{"compound": "unsupported (-111) nanosheet comprising 6 cationic layers of m-ZrO2 (P21/c)", "system": "bare, doped with 2 Sm for Zr and 1 O vacancy per 44 Å² cell, dopants in the second cation layer", "method": "r2SCAN+rVV10", "remark": "this method missed its lab check; includes a move of the O vacancy to the surface", "E_seg (vs. film center, < 0 favorable) [eV per Sm]": -0.529}
{"compound": "freestanding Hf0.5Zr0.5O2 membrane with (001) faces and 6 cation layers, derived from the polar oIII polymorph (Pca2_1)", "system": "polar axis c, Hf and Zr in alternate planes, 1×2 cell, with 2 × (OH⁻ added on the positive face and H⁺ added on the negative face), doped with 2 Sm for Hf and 1 O vacancy per 53 Å² cell, dopants in the outermost cation layer at the polarization's negative face", "method": "r2SCAN+rVV10", "remark": "this method missed its lab check; includes a lasting rearrangement of the host; the doped film is only metastable with the dopants in the middle; includes a rearrangement of a face with the dopants in the middle", "E_seg (vs. film center, < 0 favorable) [eV per Sm]": -0.496}